Within r2SCAN+rVV10, orthorhombic PbHfF8 [Amm2] is found to have a ρ of 7.78 g/cm^3, an energy above the lowest-energy combination of other phases of 32 meV per atom and an energy of cohesion of 4.77 eV/atom. Mn18Al24Pb5 [P4/mmm] was studied in DFT-r2SCAN, where its mean atomic volume equals 16 Å3/atom.